Q: What does r2SCAN+rVV10 give for a film of NbN(101̄0) [P6̄m2] on Cu₃Al(100) [Pmmn]?
A: The work of separation (WoS) is 2.07 J/m2, the shortest film–substrate distance is 1.94 angstrom and the contact potential is 0.462 eV.

Task: estimate the r2SCAN+rVV10 result for a film of Li(111) [Im3̄m] on MoS₂(0001) [R3m] (remark: this method failed a lab check: work of separation).
Answer: work of separation (WoS) 1.07 J/m2

Q: What does r2SCAN+rVV10 give for a film of Al(100) [Fm3̄m] on HfTe₂(0001) [P3̄m1], fit 2?
A: The work of separation (WoS) is 0.423 J/m2, the shortest film–substrate distance is 3.05 angstrom and the contact potential is -0.409 eV.

Task: estimate the r2SCAN+rVV10 result for R-3m AgScO2(01-12) on Fm-3m KCl(100).
Answer: work of separation (WoS) 0.474 J/m2, shortest film–substrate distance 2.74 angstrom and interfacial dipole shift 0.948 eV

Q: What does r2SCAN+rVV10 give for Fm-3m Cu(111) on R-3m Bi(0001)?
A: The work of separation (WoS) is 1.22 J/m2, the shortest film–substrate distance is 2.62 angstrom and the contact potential is 0.841 eV.

Task: estimate the r2SCAN+rVV10 result for Cmc21 Mg2PN3(100) on P212121 BaSiO3(001).
Answer: work of separation (WoS) 1.17 J/m2, shortest film–substrate distance 1.98 angstrom and interfacial dipole shift 0.267 eV

Task: estimate the r2SCAN+rVV10 result for a film of ZrSiS(001) [P4/nmm] on Rb₂PaF₇(201̄) [C2/c] (remark: this method failed a lab check: work of separation).
Answer: work of separation (WoS) 0.409 J/m2

Q: What does r2SCAN+rVV10 give for a film of YSi₂(101̄1) [P6/mmm] on Si₃Ge(112) [P4̄m2] [diamond structure (110)] (remark: this method failed a lab check: work of separation)?
A: The work of separation (WoS) is 1.71 J/m2.